Computed values

## Sr$_2$Zn$_3$(PO$_4$)$_2$(TeO$_3$)$_2$ [P2$_1$/c, no. 14]
r2SCAN meta-GGA results
mean Sr Bader volume: 17.0 Å³
mean Zn Bader volume: 10.0 Å³
mean P Bader volume: 2.8 Å³
mean Te Bader volume: 17.4 Å³
mean O Bader volume: 15.0 Å³

## YMg2Al6 [P6/mmm]
r2SCAN meta-GGA results
C$_{abs}$/V of a small sphere in water (400–700 nm): 8.6 μm²/μm³
C$_{abs}$/V of a small sphere in water (700–1350 nm): 3.4 μm²/μm³

## Cs$_3$NaPt$_2$(CN)$_8$·3H$_2$O [C2/c, no. 15]
r²SCAN + SOC results
valence-band spin splitting: 0.00 meV
valence-band spin-splitting constant: 0.00 eV Å
conduction-band spin splitting Δ$_c$: 0.00 meV
coefficient α of the linear-in-k spin splitting in the conduction band: 0.00 eV Å

## Ba3Ti2VO9 [C2/m]
r²SCAN+U results
electron effective mass along [101]: 0.65 m_0
effective electron mass at 20° to the [10$\bar{1}$] direction: 1.4 m_0
electron m* (∥ b): 1.4 m_0